Calculated properties

According to HSE06 + spin-orbit coupling, InI (Cmcm) has an undoped Seebeck coefficient at 900 K of -38 uV/K.

According to DFT-r2SCAN, RuSrF6 (P-1) has a square root of the a-axis mean-square displacement of F at 298 K of 0.121 Å, a r.m.s. amplitude of vibration of fluorine parallel to the b axis at 298 K of 0.120 Å and a u_rms of F along c at 298 K of 0.125 Å.

At the r2SCAN+rVV10 level, ZnBaCl4 (Pbcn) shows a root-mean-square displacement of Ba along one axis at 298 K of 0.131 Å, a root-mean-square displacement of Zn along one axis at 298 K of 0.139 Å and a root-mean-square displacement of Cl along one axis at 298 K of 0.165 Å.

At the HSE06 + spin-orbit coupling level, electrons in CuGa5S8 (P-42m) shows a thermopower S with 1e+18 carriers/cm³ at 900 K of -491 uV/K, a thermopower S with 1e+19 carriers/cm³ at 900 K of -301 uV/K and a thermopower S with 1e+20 carriers/cm³ at 900 K of -160 uV/K.

At the DFT-r2SCAN level, IrSiS (P21) shows a second-order elastic constant C44 of 94.9 GPa, a second-order elastic constant C55 of 101 GPa, a second-order elastic constant C66 of 108 GPa, a second-order elastic constant C15 of 21.2 GPa, a second-order elastic constant C25 of -19.6 GPa and a second-order elastic constant C35 of -24.3 GPa.

According to DFT-r2SCAN, MgCuP4O12 (C2/c) has a P–O nearest-neighbor distance of 1.47 Å, a Cu–O nearest-neighbor distance of 1.93 Å and a Mg–O nearest-neighbor distance of 2.00 Å.

According to r2SCAN + spin-orbit coupling, Ca3BN3 (P4/mmm) (remark: The undoped crystal's own electrons and holes change the coefficient by 10 μV/K or more up to 10¹⁸ per cm³ at 900 K, and the second set's often at heavier doping and lower temperature too. Those values hang on the gap, and on giving electrons and holes the same relaxation time. r2SCAN usually makes a gap too narrow. HSE06 gives these bands a gap of 1.32 eV) has a carrier concentration n = p in the undoped material at 600 K of 1.5e+16 cm^-3 and a carrier concentration n = p in the undoped material at 900 K of 4.7e+17 cm^-3.

At the DFT-r2SCAN level, La2Ti2O7 (C2/m) (at 600 K) shows a force from third-order IFCs as % of that from second-order IFCs at classical thermal displacements of 22, a Γ_4ph as a percentage of Γ_total for heat-carrying phonons of 22 and a percentage contribution of tunneling to thermal conductivity of 26.